RPBE on r2SCAN geometries gives Ni impurity in rhodium silicide RhSi (Pnma) (rich limits set by the pure elements or spontaneous vacancies, ignoring other compounds) (remark: not checked against measurements) an equilibrium interstitial diffusion activation energy Q in the Rh-rich limit, measured from its lowest-energy site of 2.04 eV and an equilibrium interstitial diffusion activation energy Q in the Si-rich limit, measured from its lowest-energy site of 3.62 eV.

DFT (r2SCAN) gives In impurity in molybdenum carbide MoC (P-6m2) (rich limits set by the pure elements or spontaneous vacancies, ignoring other compounds) (remark: not checked against measurements) an equilibrium interstitial diffusion activation energy Q in the Mo-rich limit, measured from its lowest-energy site of 9.10 eV and an equilibrium interstitial diffusion activation energy Q in the C-rich limit, measured from its lowest-energy site of 9.53 eV.

RPBE on r2SCAN geometries predicts that Fe impurity in zirconium nitride ZrN (Fm-3m) (rich limits set by the pure elements or spontaneous vacancies, ignoring other compounds) (remark: not checked against measurements) has an equilibrium interstitial diffusion activation energy Q in the Zr-rich limit, measured from its lowest-energy site of 3.67 eV and an equilibrium interstitial diffusion activation energy Q in the N-rich limit, measured from its lowest-energy site of 5.32 eV.